DFT results

crystal  space group  functional  V_zz(Mg) [×10²¹ V/m²]  magnesium electric field gradient (EFG) asymmetry parameter  magnitude of the Mg quadrupole coupling constant [MHz]  Mg NQR frequency ν_NQR (highest line) [MHz]
Mg-Ga-Al compound MgGa6Al3  P21/m  r2SCAN  -0.20  0.44  0.958  0.278